Q: What does DFT (r2SCAN) give for the (111) surface of Cs3U2O6(PO4) [C2/c] (ending in O over 0.5 Cs (out of CsO) and O, from the bulk band edges)?
A: The ionization potential is 5.63 eV.

Task: estimate the DFT (r2SCAN) result for the (110) surface plane of CaZrGeO$_5$ [P$\bar{1}$] (2 O termination above O, from the bulk band edges).
Answer: ionization potential 7.34 eV

Task: estimate the hybrid DFT (HSE06) result for the (10$\bar{1}$) surface plane of YScTe$_3$ [P2$_1$/m] (Te termination above Te and Sc, from the bulk band edges).
Answer: ionization potential 5.46 eV

Q: What does hybrid DFT (HSE06) give for a (112)-oriented CdO4S surface [Cmcm, orthorhombic] (O termination above O and O, from the bulk band edges)?
A: The ionization potential is 9.02 eV.

Task: estimate the r2SCAN+rVV10 result for the (110) surface plane of BaCu$_2$SnSeS$_3$ [P1] (SeS termination above Cu, from the bulk band edges).
Answer: ionization potential 5.30 eV

Task: estimate the DFT (r2SCAN) result for the (101) surface of BaAgSF [P4/nmm] (ending in S over AgF, from the bulk band edges).
Answer: ionization potential 5.08 eV

Task: estimate the DFT (r2SCAN) result for the (110) surface plane of Zn$_4$B$_6$O$_{12}$Se [I$\bar{4}$3m] (a half layer of B termination above 2 O, from the bulk band edges).
Answer: ionization potential 7.80 eV

Q: What does hybrid DFT (HSE06) give for the (112) surface plane of CuAu-ordered CuInS$_2$ [P$\bar{4}$m2] (S termination above CuIn, from the bulk band edges)?
A: The ionization potential is 5.79 eV.
Experimentally, CuInS2 (I-42d) has an ionisation energy of 5.05 eV.

Q: What does r2SCAN+rVV10 give for the (010) surface plane of H$_5$As$_3$O$_{10}$ [P$\bar{1}$] (H termination above O and H, from the bulk band edges)?
A: The ionization potential is 7.66 eV.

Task: estimate the DFT (r2SCAN) result for the (010) surface plane of 6H-perovskite Ba$_3$BiRu$_2$O$_9$ (a half layer of Ba$_2$Bi$_2$ termination above O, from the bulk band edges).
Answer: ionization potential 3.17 eV

Q: What does DFT (r2SCAN) give for a (110) slab of kesterite Ag2ZnGeS4 [I-4, No. 82] (outermost layer a half-occupied layer of AgZn, subsurface S, from the bulk band edges)?
A: The ionization potential is 5.93 eV.

Task: estimate the hybrid DFT (HSE06) result for the (110) surface plane of Cs$_3$MgH$_5$ [I4/mcm] (Cs termination above 2 H, from the bulk band edges).
Answer: ionization potential 3.61 eV

Q: What does hybrid DFT (HSE06) give for the (101) surface plane of SrCuTeF [P4/nmm] (Sr termination above CuF, from the bulk band edges)?
A: The ionization potential is 3.09 eV.

Task: estimate the hybrid DFT (HSE06) result for the (010) surface of LiHSO4 [P21/c] (ending in Li (out of LiO) over O (out of LiO) and O, from the bulk band edges).
Answer: ionization potential 8.82 eV

Task: estimate the r2SCAN+U result for the (101) surface of Na4CoO4 [P-1] (ending in Na over NaO, from the bulk band edges).
Answer: ionization potential 4.06 eV

Q: What does DFT (r2SCAN) give for the (102) surface plane of Zn$_4$O$_3$S [I$\bar{4}$2m] (Zn termination above Zn$_2$O$_3$S, from the bulk band edges)?
A: The ionization potential is 6.23 eV.